DFT results

| Formula | Space group | Theory | Computed band gap with spin-orbit coupling [eV] |
|---|---|---|---|
| Pd3Sn2Te2 | P21/c | HSE06 | 0.00 |